* Pb3CdSnS5(11-20) surface (R3m, #160), t_film = 6.1 Å: vdW-DF2 (remark: doubtful: it includes the strain energy of another functional's geometry) surface energy 0.5 J/m²
* MgZn2(001) surface (C2/c, #15), t_film = 4.8 Å: PBEsol surface energy 0.6 J/m²